Simulation summary

compound & space group & case & theory & remark & result \\
\hline
the gas-phase ligand exchange TaH2Br3 + BH3 → TaH3Br2 + BH2Br & - & - & ωB97M-V//ωB97X-D3(BJ) & not checked against measurements & reaction enthalpy ΔHr (298 K) 58.6 kJ/mol; reaction free energy ΔG at 100 °C and 1 bar 47.9 kJ/mol; reaction free energy ΔG at 200 °C and 1 bar 44.5 kJ/mol; reaction free energy ΔG at 300 °C and 1 bar 40.9 kJ/mol; reaction free energy ΔG at 400 °C and 1 bar 37.3 kJ/mol \\
clean Si(001)-2×1 & - & band of the Si-Cl stretch of Cl bonded to Si (one mode per cell) at the reacting site after the step SiH3Cl(g) → SiH2Cl* + H* (at the two atoms of one dimer (bare Si and bare Ge)), 2.4 nm² cell & PBEsol & the product may have lower forms & mean bond length ⟨r⟩ of the stretching bonds 2.076 Å \\
SiO2(101) (α-cristobalite, single SiOH: 4.9 nm⁻²) & - & surface O atom (bonded to H and Si, and to Ga of the adsorbate; level with the adsorbate-free surface's top heavy atom) beside the adsorbed product of the step O-GaEt2* → O-Ga(CH2CH2)* + C2H6 (earlier: GaEt3 binds at O-H and loses Et as C2H6), 0.61 nm⁻² coverage & r2SCAN+rVV10 & the product may have lower forms & d(O–H) 0.97 Å; d(O–Si) 1.68 Å; O–Ga bond length to the adsorbate 2.10 Å \\
solid Ti2(dmap)2(OiPr)6 & - & hypothetical P-1 molecular crystal with the packing of its Zr counterpart, primitive cell with Z = 2, disorder represented by an ordered model & rev-vdW-DF2 & - & crystal density 1.227 g/cm^3 \\
interstitial H atom near the interface of an Al2O3 layer on Ge(001) & - & 0.9 Å into the amorphous Al2O3 from interface 1, the upper (001) face of Ge against Al2O3, bonded to 1 O at charge +1, bonded to 1 O at charge -1 & HSE06 & one site in one model; a metastable level; includes a wider rearrangement of the stack; the H stays a proton, with its electrons on the stack's own atoms; this method missed its lab check & +1/0 CTL with respect to the VBM of Ge 0.54 eV; EC − Et (+1/0, Ge) 0.12 eV; thermodynamic charge-state transition energy (+1/0) measured from the valence band top of amorphous Al2O3 2.82 eV; thermodynamic transition level (+1/0), energy below the conduction band minimum of amorphous Al2O3 2.62 eV \\
ZrSi2 & Cmcm & Ar_{i} migration, stable configuration: substitutional Ar on the Si sublattice plus the ejected Si atom & r2SCAN & not checked against measurements; the small cell strains the saddle, raising its energy; reaching this path from the most stable site may cost more & diffusion barrier along [100] without ZPE correction 0.80 eV; ZPE-corrected diffusion barrier along [100] 0.78 eV \\
rhombohedral LaAlO3 & R-3c & Ga-on-Al substitution & r2SCAN & this charge state isn't settled & r_min(Ga–O), charge state q = +1 1.94 Å; Ga dopant offset from the lattice site at q = +1 0.02 Å \\
Fd-3m Ge_(1−x)Mg_x with x = 1.56% (6.8×10²⁰ substitutional Mg atoms per cm³) & - & periodic neutral impurities, r2SCAN lattice of the undoped host, spin-orbit coupling neglected, conduction band minimum taken at the L point & LAK on r2SCAN geometries & the same calculation in HSE06 missed its lab check & calculated Δ(EC − EV) on doping for the host-like band edges -0.150 eV \\
W* on O-precovered, Si-terminated tetragonal WSi2(112) (14.5 O/nm²) & - & slab cell with a surface area of 1.24 nm² & rev-vdW-DF2 & the surface itself rearranges; the layer rearranges into a higher form than its reference, and a lower one may exist; an adsorbed state may be short-lived; the layer has a lower arrangement that the search missed; may include a further rebuilding of the surface & shortest W–Si bond length between adsorbate and surface 2.48 Å; minimum W-W bond length between adsorbate and surface 2.56 Å \\
amorphous Ga-Zn oxide (Ga:Zn = 2:1) & - & O atom (bonded to 2 Ga; 2.69 Å from the defect) at an O vacancy with one H 2.8 Å away (charge -1; as H on metal; the missing O was bonded to 2 Ga and 1 Zn; the metals nearest to the vacant site are Ga at 1.5 Å, Ga at 1.5 Å, Zn at 2.6 Å, Ga at 3.5 Å and Zn at 3.5 Å) & r2SCAN & such values missed their lab check; a learned potential made the glass; metals trap two of the electrons; the sign means little, as η is near 1 & nuclear quadrupole coupling constant C_Q of ¹⁷O -5.24 MHz; asymmetry parameter η of the electric field gradient tensor 0.91 \\
O vacancy with Mg in place of Hf beside it near the interface of amorphous HfO2 on amorphous SiO2 & - & 1.2 Å into the a-HfO2 from interface 1 & r2SCAN & one site in one model; a nearby site is lower; a lower state of another sort isn't counted; a lower structure may be missing; not checked against measurements & passivation reaction energy (negative if exothermic) exchanging atoms with hcp Mg and hcp Hf (Fermi level at mid-gap of amorphous HfO2) 1.34 eV \\
ferroelectric LiNbO3 & R3c & Mn-on-Li substitution & DD-RSH-CAM & less sure for a partly filled d or f shell; this method missed its lab check & (3+/2+) thermodynamic transition level above the valence band edge 2.16 eV; (3+/2+) thermodynamic transition level below the conduction band edge 4.03 eV; (2+/+) thermodynamic transition level above the valence band edge 2.83 eV; (2+/+) thermodynamic transition level below the conduction band edge 3.36 eV \\